- TiAu2Sn [P4/mmm]: HSE06 density of states within about 0.4 eV of the Fermi level 0.528 states/eV per atom
- Zr3NbPd2 [P4/mmm]: PET-OMat-S (machine-learned potential) (remark: without LO-TO splitting) highest zone-center phonon frequency 203 cm-1
- BeZn7Te8 [#38], Hg dopant on a Zn site (Hg_{Zn}) (site 1 of 4), 1 in 14: r²SCAN substitution energy 0.9 eV
- KMgAuSe2 [#13], neutral K vacancy (V_{K}), 30-atom cell: HSE06 calculated widest gap near the Fermi level 3.044 eV, calculated gap between filled and empty levels 0.000 eV
- Cu3In2 [P-3m1], (0001) surface, 21.5 Å film: vdW-DF3-opt1 work function 4.3 eV
- LiCaAs, slab model of the (001) surface, about 8 Å thick, with Cd for the outermost Ca: SOGGA calculated band gap 0.8 eV
- Ti2Pd3 (010) surface [#63], 4.7 Å film: HSE06 (remark: doubtful: it includes the strain energy of another functional's geometry) surface energy 1.7 J/m2
- Fe3Al2Si3 [#2], Se dopant on a Si site (Se_{Si}) (11-fold site), 1 in 12: r2SCAN+rVV10 net spin moment of the cell 2 μB, largest spin moment on one atom 0.714 μB
- MgCu5 (110) surface [#12], 10.0 Å film: HSEsol work function 4.4 eV
- Cr4AgZnSe8 [#216]: GGA-PBEsol formation energy -0.5 eV/atom
- Y2Rh3PdGa4 [C222], La substituting for Y, 1 in 6: GGA-PBEsol density of states within about 0.4 eV of the Fermi level 0.556 states/eV per atom
- HfTiCoIn [#99]: vdW-DF2 density of states within about 0.2 eV of the Fermi level 1.181 states/eV per atom, mean Fermi velocity 2.009 10⁵ m/s, spin polarisation near the Fermi level 4.94 %, largest spin moment on one atom 0.660 μB
- Zr4NbGa3 [#140]: BLYP (remark: doubtful: it includes the strain energy of another functional's geometry) formation energy -0.4 eV/atom
- InGaSe3 [#12]: r2SCAN+D3(BJ) mean spacing of the layers 10.40 Å
- CaCu2Al (10-10) surface [#194], 10.9 Å film: N12 work function 3.0 eV
- Ta5Mo [#164]: PET-OMat-S (machine-learned potential) (remark: without LO-TO splitting) highest zone-center phonon frequency 183 cm-1